Computed values

formula  case  theory  remark  ¹⁷O quadrupole coupling constant (C_Q) [MHz]
InGaZnO4 (amorphous)  O atom (bonded to 2 Ga and 1 Zn at 1.84 to 2.03 Å), quenched, defect-free, sample ID 8  HSE06 on r2SCAN geometries  such values missed their lab check; a learned potential made the glass  -3.56